{"compound": "vanadium platinum sulfide (VPt₂S₆)", "space_group": "C2/m, No. 12", "method": "PBE+D3(BJ)", "theoretical band gap [eV]": 0.0}
{"compound": "MgSnN₂ (magnesium tin nitride)", "space_group": "R3m, No. 160", "method": "PBE+D3(BJ)", "volume [Å³ per atom]": 14}